Computed values

When monoclinic CsNaThO$_{3}$ [P2$_{1}$/m] is calculated with r2SCAN, the average QTAIM atomic volume of Cs is 35.8 Å^3, the average QTAIM atomic volume of Na is 9.4 Å^3, the average QTAIM atomic volume of Th is 19.5 Å^3 and the average QTAIM atomic volume of O is 18.9 Å^3.
We ran r2SCAN+rVV10 on cubic Ba$_{2}$ScZrSe$_{6}$ [Fm-3m] and found that its average QTAIM atomic volume of Ba is 29.4 Å^3, its average QTAIM atomic volume of Sc is 10.0 Å^3, its average QTAIM atomic volume of Zr is 12.6 Å^3 and its average QTAIM atomic volume of Se is 33.8 Å^3.
We ran r2SCAN on monoclinic Li$_{2}$B$_{6}$O$_{9}$F$_{2}$ [Cc] and found that its average QTAIM atomic volume of Li is 3.4 Å^3, its average QTAIM atomic volume of B is 1.4 Å^3, its average QTAIM atomic volume of O is 16.5 Å^3 and its average QTAIM atomic volume of F is 15.6 Å^3.
We ran r2SCAN on ZrTiFe4 [P-3m1] and found that its average QTAIM atomic volume of Zr is 14.2 Å^3, its average QTAIM atomic volume of Ti is 11.3 Å^3 and its average QTAIM atomic volume of Fe is 14.8 Å^3.
We ran r2SCAN on tetragonal Zr$_{3}$Zn$_{2}$ [P4$_{2}$/mnm] and found that its average QTAIM atomic volume of Zr is 19.0 Å^3 and its average QTAIM atomic volume of Zn is 20.5 Å^3.
When rhombohedral MnFe$_{3}$Co$_{8}$Ga$_{4}$ [R-3m] is calculated with r2SCAN, the average QTAIM atomic volume of Mn is 10.3 Å^3, the average QTAIM atomic volume of Fe is 10.6 Å^3, the average QTAIM atomic volume of Co is 11.8 Å^3 and the average QTAIM atomic volume of Ga is 11.5 Å^3.
We ran r2SCAN on tetragonal Sr$_{2}$Pd$_{4}$In$_{3}$Ge [P-4m2] and found that its average QTAIM atomic volume of Sr is 19.7 Å^3, its average QTAIM atomic volume of Pd is 24.6 Å^3, its average QTAIM atomic volume of In is 22.2 Å^3 and its average QTAIM atomic volume of Ge is 22.2 Å^3.
When C15H10F3NO2 [P21] is calculated with r2SCAN+rVV10, the average QTAIM atomic volume of C is 9.6 Å^3, the average QTAIM atomic volume of H is 5.9 Å^3, the average QTAIM atomic volume of O is 13.7 Å^3, the average QTAIM atomic volume of N is 10.7 Å^3 and the average QTAIM atomic volume of F is 14.9 Å^3.
When orthorhombic Ti$_{2}$N$_{2}$BrCl [Pmm2] is calculated with r2SCAN+rVV10, the average QTAIM atomic volume of Ti is 7.8 Å^3, the average QTAIM atomic volume of N is 13.4 Å^3, the average QTAIM atomic volume of Br is 32.9 Å^3 and the average QTAIM atomic volume of Cl is 29.1 Å^3.
We ran r2SCAN on BaSr4U3O14 [Cmce] and found that its average QTAIM atomic volume of Ba is 25.1 Å^3, its average QTAIM atomic volume of Sr is 16.9 Å^3, its average QTAIM atomic volume of U is 14.5 Å^3 and its average QTAIM atomic volume of O is 15.8 Å^3.
We ran r2SCAN on tetragonal EuAl$_{4}$ [I4/mmm] and found that its average QTAIM atomic volume of Eu is 21.1 Å^3 and its average QTAIM atomic volume of Al is 20.2 Å^3.
When orthorhombic Ti$_{6}$Fe$_{5}$Ru [Immm] is calculated with r2SCAN, the average QTAIM atomic volume of Ti is 9.4 Å^3, the average QTAIM atomic volume of Fe is 16.0 Å^3 and the average QTAIM atomic volume of Ru is 19.9 Å^3.
When Y2Ir3CuP4 [P-4m2] is calculated with r2SCAN, the average QTAIM atomic volume of Y is 14.4 Å^3, the average QTAIM atomic volume of Ir is 19.5 Å^3, the average QTAIM atomic volume of Cu is 12.3 Å^3 and the average QTAIM atomic volume of P is 15.3 Å^3.
When rhombohedral Ca$_{3}$PdPt$_{8}$ [R-3m] is calculated with r2SCAN, the average QTAIM atomic volume of Ca is 13.0 Å^3, the average QTAIM atomic volume of Pd is 18.7 Å^3 and the average QTAIM atomic volume of Pt is 20.3 Å^3.
We ran r2SCAN on cubic Y$_{12}$Fe$_{6}$In [Im-3] and found that its average QTAIM atomic volume of Y is 20.9 Å^3, its average QTAIM atomic volume of Fe is 28.1 Å^3 and its average QTAIM atomic volume of In is 47.8 Å^3.
We ran r2SCAN on Rb2KNpO5 [Immm] and found that its average QTAIM atomic volume of Rb is 26.1 Å^3, its average QTAIM atomic volume of K is 21.6 Å^3, its average QTAIM atomic volume of Np is 13.1 Å^3 and its average QTAIM atomic volume of O is 16.9 Å^3.
When tetragonal CdV$_{2}$O$_{4}$ [I4$_{1}$/a] is calculated with r2SCAN+U, the average QTAIM atomic volume of Cd is 16.4 Å^3, the average QTAIM atomic volume of V is 8.2 Å^3 and the average QTAIM atomic volume of O is 12.5 Å^3.
When orthorhombic Y$_{3}$AlN [Cmcm] is calculated with r2SCAN, the average QTAIM atomic volume of Y is 18.5 Å^3, the average QTAIM atomic volume of Al is 38.4 Å^3 and the average QTAIM atomic volume of N is 16.7 Å^3.
When monoclinic La$_{6}$Rh$_{3}$P [P2$_{1}$/m] is calculated with r2SCAN, the average QTAIM atomic volume of La is 26.3 Å^3, the average QTAIM atomic volume of Rh is 32.6 Å^3 and the average QTAIM atomic volume of P is 33.3 Å^3.
When orthorhombic YCo$_{2}$Al$_{3}$ [Imma] is calculated with r2SCAN, the average QTAIM atomic volume of Y is 15.6 Å^3, the average QTAIM atomic volume of Co is 22.9 Å^3 and the average QTAIM atomic volume of Al is 11.3 Å^3.
We ran r2SCAN on tetragonal LiLaPH [P4/nmm] and found that its average QTAIM atomic volume of Li is 3.5 Å^3, its average QTAIM atomic volume of La is 21.4 Å^3, its average QTAIM atomic volume of P is 33.9 Å^3 and its average QTAIM atomic volume of H is 8.9 Å^3.
When rhombohedral V$_{3}$Co$_{2}$Ga$_{2}$ [R-3m] is calculated with r2SCAN, the average QTAIM atomic volume of V is 11.0 Å^3, the average QTAIM atomic volume of Co is 13.6 Å^3 and the average QTAIM atomic volume of Ga is 14.0 Å^3.
We ran r2SCAN+rVV10 on monoclinic Hf$_{4}$PTe$_{5}$ [C2/m] and found that its average QTAIM atomic volume of Hf is 14.6 Å^3, its average QTAIM atomic volume of P is 23.8 Å^3 and its average QTAIM atomic volume of Te is 35.3 Å^3.
We ran r2SCAN+rVV10 on triclinic LiAuI$_{3}$ [P-1] and found that its average QTAIM atomic volume of Li is 4.1 Å^3, its average QTAIM atomic volume of Au is 26.5 Å^3 and its average QTAIM atomic volume of I is 45.2 Å^3.
When Bi5Cu2O12 [C2/m] is calculated with r2SCAN+U, the average QTAIM atomic volume of Bi is 16.2 Å^3, the average QTAIM atomic volume of Cu is 7.8 Å^3 and the average QTAIM atomic volume of O is 13.1 Å^3.
When monoclinic LaBiO$_{3}$ [P2$_{1}$/m] is calculated with r2SCAN, the average QTAIM atomic volume of La is 18.4 Å^3, the average QTAIM atomic volume of Bi is 21.5 Å^3 and the average QTAIM atomic volume of O is 15.3 Å^3.
When orthorhombic Mn$_{2}$CoRu [Imm2] is calculated with r2SCAN, the average QTAIM atomic volume of Mn is 11.2 Å^3, the average QTAIM atomic volume of Co is 12.4 Å^3 and the average QTAIM atomic volume of Ru is 17.2 Å^3.
We ran r2SCAN on CoRh4Ge2 [R-3m] and found that its average QTAIM atomic volume of Co is 9.6 Å^3, its average QTAIM atomic volume of Rh is 16.4 Å^3 and its average QTAIM atomic volume of Ge is 12.2 Å^3.
We ran r2SCAN+U on cuprosklodowskite (CuU$_{2}$Si$_{2}$O$_{10}$(OH)$_{2}$·6H$_{2}$O) and found that its average QTAIM atomic volume of Cu is 9.7 Å^3, its average QTAIM atomic volume of U is 14.2 Å^3, its average QTAIM atomic volume of H is 1.8 Å^3, its average QTAIM atomic volume of Si is 2.9 Å^3 and its average QTAIM atomic volume of O is 17.2 Å^3.
When rhombohedral ordered Ba$_{0.5}$Ca$_{0.5}$Te [R-3m] is calculated with r2SCAN+rVV10, the average QTAIM atomic volume of Ba is 28.9 Å^3, the average QTAIM atomic volume of Ca is 15.4 Å^3 and the average QTAIM atomic volume of Te is 52.5 Å^3.
When tetragonal Fe$_{4}$Al$_{3}$B$_{2}$ [P4/mmm] is calculated with r2SCAN, the average QTAIM atomic volume of Fe is 13.7 Å^3, the average QTAIM atomic volume of Al is 5.6 Å^3 and the average QTAIM atomic volume of B is 9.5 Å^3.
We ran r2SCAN on orthorhombic TmPt$_{2}$Si [Pnma] and found that its average QTAIM atomic volume of Tm is 13.8 Å^3, its average QTAIM atomic volume of Pt is 21.4 Å^3 and its average QTAIM atomic volume of Si is 11.3 Å^3.